We ran r²SCAN+rVV10 on GaMe3 adsorbed on hydroxylated bixbyite Y2O3(111), with 3.1 bridging OH per nm² (coverage 0.52 × 10¹⁴ cm⁻², molecular state) and found that its minimum C-Y distance between adsorbate C and surface Y is 2.88 Å, its minimum Ga-O distance between adsorbate Ga and surface O is 1.94 Å and its largest change in Ga-C bond length on adsorption is 0.093 Å.